According to HSE06, Cs2W2O7 (P21/c) has a computed direct gap E_g^dir of 4.51 eV.
According to r2SCAN, tetragonal Pt4Sn (No. 87) has a shear elastic modulus of 28 GPa and a Young's modulus of 80.5 GPa.
At the PBEsol level, trigonal HfN2Nb (No. 164) shows a formation enthalpy of -1.43 eV per atom.
According to r2SCAN+rVV10, the (312) surface of tetragonal AlCsTe2 (No. 122) has a surface formation energy of 0.39 J/m2.
According to r2SCANh, cubic antiperovskite AsMg3N has an atomic volume of 14.8 Å³ per atom.
At the r2SCAN+D4 level, trigonal Ac2FrSbTe2 (No. 164) shows a total magnetic moment per atom of 0.00 μB/atom.
According to r2SCAN+rVV10, triclinic Li2O7Sn3 (No. 2) has an atomic volume of 11.9 Å³ per atom.
At the r2SCAN+rVV10 level, orthorhombic CaSeSrTe (No. 59) shows a total magnetic moment per atom of 0.00 μB/atom.